reaction Ni(EtCp)2* + H* → Ni(EtCp)* + EtCpH* on Al-terminated NiAl(100), EtCpH: 1-ethylcyclopentadiene | harmonic transition-state theory on optB88-vdW//rev-vdW-DF2 (remark: the same calculation in rev-vdW-DF2 missed its lab check on barriers; the path may rise further; only an estimate, as no saddle converged) | log10 of the forward rate constant in s⁻¹ at 200 °C, per site at unit coverages 1.3 | log10 of the forward rate constant in s⁻¹ at 300 °C, per site at unit coverages 3.5 | log10 of the forward rate constant in s⁻¹ at 400 °C, per site at unit coverages 5.1 | log10 of the backward rate constant in site⁻¹ s⁻¹ at 300 °C and unit coverages -24.0
bare α-Al2O3(1-102), surface Al atom (bonded to 5 O, and to Cl of the adsorbate; level with the adsorbate-free surface's top heavy atom) beside reacted SiMe3Cl (split into C3H9Si (on O) and Cl (on Al)), coverage 0.82 per nm² | r²SCAN ΔSCF on r²SCAN+rVV10 geometries (remark: its lab check passed, but had no case like this; other products may be lower) | Al 2p3/2 core-level shift with respect to the substrate line -0.06 eV | Al 2p3/2 BE shift from the substrate line (initial-state part only) -0.13 eV | final-state component of the Al 2p3/2 CLS (referenced to the substrate line) 0.07 eV
amorphous In-Ga-Zn oxide (In:Ga:Zn = 1:3:2), H atom (neighbours In at 1.84 Å (which has 4 O), In at 2.29 Å (5 O); nearest O at 2.47 and 2.47 Å) at interstitial H (charge -1; as H on metal; nearest metals In at 1.8 Å, In at 2.3 Å, Ga at 2.4 Å, Ga at 2.7 Å and Ga at 3.1 Å) | DFT-r2SCAN (remark: such values missed their lab check, which had only other elements; a learned potential made the glass; usually not the lowest form at this charge; includes a lasting rearrangement of the glass) | ²H quadrupolar coupling constant (C_Q) 0.048 MHz | η (EFG) 0.20
amorphous MgAl2O4, one triplet O2 molecule, at one cell's lowest site, centred 1.63 Å from the nearest atom of the undisturbed glass, closest contact O to Mg 2.37 Å | PBE0-D3(BJ) on r²SCAN+rVV10 geometries (remark: not checked against measurements; a learned potential made the glass; bonds of the glass change; the search can miss sites where the gas takes an electron or reacts) | E_sol (vs. free gas, < 0 if bound) 0.97 eV
reconstructed OH-terminated amorphous SiO₂ surface after OH-to-Cl exchange at 0.7 nm⁻², recoil ejection of Cl from the surface, Cl bonded to 1 surface Si atom and 0.81 Å lower than the highest atom, initial velocity along the outward normal, 1.45 nm² supercell, T = 0 K | DFT-r2SCAN (remark: not checked against measurements; a learned potential made the glass) | energy to remove a neutral Cl atom to infinity without relaxation 5.03 eV
GeO₂/Ge(001) system with nitrogen incorporation, O atom (bonded to 1 P at 1.60 Å and 1 Ge at 1.75 Å with an angle of 141°; bonded to the added P; 3.5 Å into the amorphous GeO2 from the interface) at a Ge dangling bond (backed by three O) with P in place of the Ge (charge 0; 5.1 Å into the amorphous GeO2 from the interface) in a stack | PBEsol ΔSCF on HSE06 geometries (remark: atoms' shifts narrowly missed their lab check; one small model of the interface) | E_B − ⟨E_B⟩ for O 1s (average taken inside the amorphous GeO₂ without the defect) 0.02 eV | initial-state O 1s CLS vs. the mean line of the defect-free a-GeO₂ interior 0.00 eV | O 1s final-state shift, referenced to the mean peak position in the interior of the pristine amorphous GeO₂ 0.02 eV
bixbyite In₂O₃ (space group Ia-3, no. 206), C_O–Mo_In, charge +1, on the In site with 6 O at 2.13 to 2.23 Å, atom: O with 1 Mo at 1.95 Å and 3 In at 2.26 to 2.38 Å, 2.0 Å from the defect | HSE06 ΔSCF on r²SCAN geometries (remark: such values missed their lab check) | ΔE_B(O 1s) relative to the perfect crystal 0.78 eV
AlN(0001) with 3/4 ML of F (1 ML = one per top-layer Al atom), C atom (bonded to H and 2 C; C-C 1.39 Å) of intact adsorbed aniline, θ = 1.00 nm⁻² | r²SCAN ΔSCF on r²SCAN+rVV10 geometries (remark: not checked against measurements; the slab has an unscreened polarization field; a bond of the surface opens) | core-level C 1s binding-energy shift (relative to C bonded to H and 2 C in gaseous aniline, 1.39 and 1.39 Å from its heavy neighbours) 1.12 eV | initial-state part of the C 1s shift (relative to C bonded to H and 2 C in gaseous aniline, 1.39 and 1.39 Å from its heavy neighbours) 2.22 eV | final-state (screening) part of the C 1s shift (relative to C bonded to H and 2 C in gaseous aniline, 1.39 and 1.39 Å from its heavy neighbours) -1.10 eV
[Y(C₅H₇O₂)(OH)(H₂O)₅]⁺ in aqueous solution, square antiprismatic, singlet, ligand bound by 2 carbonyl O; ligand, in any protonation state: acetylacetonate | ωB97M-V/SMD//B3LYP-D4 with 12 explicit outer waters | total charge on the outer waters from IAO population analysis 0.11 e
diamond-cubic Ge (space group Fd-3m, no. 227), Bi_Ge–S_Ge, lowest formation energy configuration for each q | DD-r²SCAN | minimum eigenvalue of the elastic dipole tensor P(q = -1), electron chemical potential at the VBM (positive for a defect that expands the host) 2.6 eV | middle principal elastic dipole moment at charge -1, Fermi level at VBM (sign convention: positive expands the crystal) 5.5 eV | largest principal elastic dipole component, q = -1, Fermi level referenced to and set at the VBM (positive sign for lattice dilation) 14.4 eV
V2AlC (space group P63/mmc), B migration by the interstitial mechanism | r²SCAN+rVV10 on rescaled r²SCAN geometries (remark: not checked against measurements) | diffusion barrier in the (001) plane without zero-point correction 0.81 eV | energy barrier to diffusion parallel to the (001) plane with zero-point vibrational energy from r2SCAN 0.80 eV
gas-phase HfI₄ + SiH₂Cl₂ silylation product complex before separation into Hf(SiHCl₂)I₃ and HI, spin-zero state | ωB97X-D3(BJ) | entropy difference ΔS vs. free reactants (298 K, 1 bar) -146.4 J/(mol K) | r_Hf–Cl (extra reactant–reactant bond) 2.71 Å | Mayer bond order of the additional Hf–Cl bond between the two reactants 0.41 | Hirshfeld partial charge summed over the first reactant's atoms 0.01 e
amorphous In-Ga oxide (In:Ga = 1:1), H atom (neighbours Ga at 1.62 Å (which has 4 O), In at 2.04 Å (5 O); nearest O at 2.41 and 2.42 Å) at interstitial H (charge -1; as H on metal; nearest metals Ga at 1.6 Å, In at 2.0 Å, Ga at 2.7 Å, In at 2.7 Å and Ga at 3.3 Å) | LAK on r²SCAN geometries (remark: such values missed their lab check, which had only other elements; a learned potential made the glass; usually not the lowest form at this charge) | ²H quadrupolar coupling constant (C_Q) 0.084 MHz | η (EFG) 0.17
Cl loss from SiCl₂* to give SiCl* and Cl* on the Si-terminated (110) facet of Mo₃Si already carrying 14.8 N adatoms per nm², in-plane cell area 1.35 nm² | rev-vdW-DF2 (remark: the layer has a lower arrangement that the search missed; the surface itself rearranges; may include a further rebuilding of the surface) | stretched Cl-Si bond length in the TS geometry (bond breaking) 2.70 Å | rigid-slab imaginary frequency at the first-order saddle point, given as a positive number 120 cm^-1 | net Bader charge on the adsorbate in the activated complex -0.35 e | ZPE correction to E_a,fwd -0.02 eV
ordered Hf₀.₅Zr₀.₅O₂ (space group Pc, no. 7), Al_Zr–F_O, alloy with ordered site occupancies, energetically preferred defect structure taken separately for each charge | DFT-r2SCAN (remark: one charge would lose its carrier to a band; not checked against measurements) | transition level ε(1-/2-) measured from the VBM 4.64 eV | pressure coefficient of ε(-1/-2) − E_V 17 meV/GPa | d(E_C − E_T)/dp, -1/-2 level -4 meV/GPa
bilayer of SnSSe (Se-Sn-S from the bottom) on SnSSe (S-Sn-Se from the bottom) in AbC AbC stacking, sites labeled bottom to top, uppercase for anions and lowercase for cations | r²SCAN+rVV10 (remark: not checked against measurements) | valence band maximum at 0.12 of the way from Γ to M relative to the upper vacuum level -6.634 eV | projected weight of the highest-energy valence band state on layer 1 from the bottom 50 % | projected weight of the highest-energy valence band state on layer 2 from the bottom 50 % | M-point conduction-band minimum (CBM) measured from the upper-surface vacuum level -5.415 eV | fraction of the CBM probability density in layer 1 from the bottom 50 % | fraction of the CBM probability density in layer 2 from the bottom 50 %
cubic Y2O3 (space group Ia-3), Al on Y's site, charge +2, spin 1, on the Y site with 6 O at a mean 2.28 Å, about C2 symmetry | DFT-HSE06 | total aluminum spin population -0.01 electrons | total oxygen spin population 2.07 electrons | total yttrium spin population -0.06 electrons
amorphous Ga-Zn oxide (Ga:Zn = 2:1), O atom (bonded to 2 Ga and 1 Zn; 2.65 Å from the defect) at an O vacancy (charge +2; the missing O was bonded to 2 Ga and 2 Zn; nearest metals Ga at 2.2 Å, Zn at 2.4 Å, Ga at 2.4 Å, Zn at 2.7 Å and Zn at 2.8 Å) | DFT-r2SCAN (remark: not checked against measurements; a learned potential made the glass; without the cell's charged background, about 0.2 eV higher per unit of positive charge; with the core hole its sign may differ) | initial-state ΔBE(O 1s) vs. the O mean in the defect-free film 0.24 eV | O 1s binding energy shift in the initial-state approximation, relative to the same atom without the defect 0.56 eV
interstitial O near the orthorhombic HfO₂(100)/amorphous SiO₂ interface, distance to interface 1 = 1.2 Å, in a-SiO₂, CN(O) = 2 at q = +2, CN(Hf) = 1 and CN(Si) = 1 at q = -2 | DFT-HSE06 (remark: one site in one model; includes a wider rearrangement of the stack; the defect moves or rebonds away from this site; its depth differs with its charge; this method missed its lab check) | thermodynamic transition level (+2/+1) with respect to the valence band maximum of orthorhombic HfO₂ 0.77 eV | (+2/+1) CTL below the CBM of orthorhombic HfO₂ 5.26 eV | thermodynamic transition level ε(+2/+1) relative to the valence band maximum of amorphous SiO₂ 1.31 eV | (+2/+1) charge transition level below the CBM of amorphous SiO₂ 6.16 eV | thermodynamic transition level (+1/0) with respect to the valence band maximum of orthorhombic HfO₂ 1.79 eV | (+1/0) CTL below the CBM of orthorhombic HfO₂ 4.25 eV
amorphous GaZnO_x (Ga/Zn = 1/2), O atom (neighbours Ga at 1.81 Å (which has 4 O), Ga at 1.83 Å (4 O), Zn at 1.99 Å (4 O)), quenched structure 1, no defects, broadening of 1 eV, energy axis shifted so the ZnO peak matches experiment | LAK with a full core hole on r²SCAN geometries (remark: such values missed their lab check; a learned potential made the glass) | E_onset (O K-edge, σ = 0.25 Mb) 532.73 eV | E_centroid (O K-edge XAS, 528–548 eV) 538.52 eV | E_peak (O K-edge XAS, peak 1 of 3) 535.2 eV | absorption peak position E_peak at the O K edge (peak 2 of 3) 538.4 eV | photon energy at the 3rd of 3 O K-edge absorption maxima 543.2 eV
Ru (space group P6₃/mmc, no. 194), ordered alloy with Mn on 1 of 16 Ru sites, charge-neutral Ru₁₅Mn cell with P-6m2 symmetry, under [0001] uniaxial tensile stress, remaining stresses zero | DFT-r2SCAN | lateral strain normal to both the tensile axis and [2-1-10] at 11.2% elongation -1.8 % | lateral strain normal to both the tensile axis and [2-1-10] at 12.5% elongation -2.1 % | lateral strain normal to both the tensile axis and [2-1-10] at 15% elongation -2.5 % | lateral strain normal to both the tensile axis and [2-1-10] at 17.5% elongation -2.8 %
Cu2O (space group Pn-3m), interstitial H, net spin 0 μB at charge +1 and 1 μB at charge 0, in a metastable form at charge 0 | DFT-r2SCAN (remark: from an extrapolated curve; such values missed their lab check) | E_rel (q = 0, from the q = +1 geometry) 0.48 eV
V_O + H near the interface of amorphous Al₂O₃ on beta-Ga₂O₃(-201), 3.3 Å inside β-phase Ga₂O₃ from interface #1 | DFT-HSE06 (remark: one site in one model; a metastable level; the passivant doesn't stay bonded at the defect; this method missed its lab check) | charge transition level (CTL) +3/+2 with the β-Ga₂O₃ VBM set to zero 3.09 eV | charge transition level (CTL) +2/+1 with the β-Ga₂O₃ VBM set to zero 1.30 eV
amorphous InGaO_x (In/Ga = 1/2), O atom (bonded to 1 In and 2 Ga; 2.86 Å from the defect) at an O vacancy holding one H (charge +1; as H on metal; the missing O was bonded to 3 Ga; nearest metals Ga at 1.7 Å, Ga at 1.9 Å, Ga at 2.2 Å, In at 3.2 Å and Ga at 3.7 Å) | LAK on r²SCAN geometries (remark: such values missed their lab check; a learned potential made the glass; includes a lasting rearrangement of the glass) | oxygen-17 quadrupolar coupling C_Q 4.35 MHz